First-principles data

(101) surface of α-cristobalite SiO2 with a single-silanol density of 4.9 nm⁻², surface O atom (bonded to Si, and to W of the adsorbate; 0.3 Å below the adsorbate-free surface's top heavy atom) beside the adsorbed product of the step O-WCl4* + AlHMe2 → O-WHCl3* + AlMe2Cl (earlier: WCl5 binds at O-H and loses Cl as HCl), coverage 0.61 per nm² | r2SCAN on r2SCAN+rVV10 geometries (remark: the product may have lower forms) | O Bader charge (ground state) -1.30 e | Bader charge of O with the core hole (hole charge included) -0.80 e
m-HfO2, Cu–Sr complex (Cu_i–Sr_Hf), charge -1 | r2SCAN | Bader atomic charge at a single O site (distance to defect centre: 3.7 Å) -1.34 e | Bader atomic charge at a single O site (distance to defect centre: 3.8 Å) -1.37 e | Bader atomic charge at a single O site (distance to defect centre: 4.3 Å) -1.35 e
(0001)-oriented wurtzite-phase ZnO, surface-hydroxylated to 5.6 bridging OH groups/nm², surface O atom (bonded to H and Zn, and to Zn of the adsorbate; 0.6 Å above the adsorbate-free surface's top heavy atom) beside the adsorbed product of the step O-H* + ZnMe2 → O-ZnMe* + CH4, coverage 0.92 per nm² | r2SCAN on r2SCAN+rVV10 geometries (remark: the slab has an unscreened polarization field; the product may have lower forms) | O Bader charge (ground state) -1.29 e | Bader charge of O with the core hole (hole charge included) -0.80 e
monoclinic ZrO2 [P21/c], Ta–La complex (Ta_Zr–La_Zr), charge 0 | r2SCAN | Bader atomic charge at a single O site (distance to defect centre: 3.1 Å) -1.33 e | Bader atomic charge at a single O site (distance to defect centre: 3.3 Å) -1.35 e | Bader atomic charge at a single O site (distance to defect centre: 3.4 Å) -1.33 e | Bader atomic charge at a single O site (distance to defect centre: 3.6 Å) -1.35 e | Bader atomic charge at a single O site (distance to defect centre: 3.8 Å) -1.33 e | Bader atomic charge at a single O site (distance to defect centre: 4.1 Å) -1.35 e
β-Ga2O3 [C2/m], In on Ga's site next to interstitial O, charge -2, on the O site with 3 Ga at 1.84 to 1.94 Å and the Ga site with 6 O at 1.94 to 2.07 Å | r2SCAN | mean Bader charge on 2 O atoms at 1.3 Å from the defect centre -1.31 e | Bader atomic charge at a single Ga site (distance to defect centre: 1.9 Å) 1.95 e | Bader atomic charge at a single Ga site (distance to defect centre: 2.4 Å) 1.98 e | Bader atomic charge at a single O site (distance to defect centre: 2.6 Å) -1.32 e | mean Bader charge on 2 O atoms at 2.7 Å from the defect centre -1.31 e | Bader atomic charge at a single O site (distance to defect centre: 2.8 Å) -1.31 e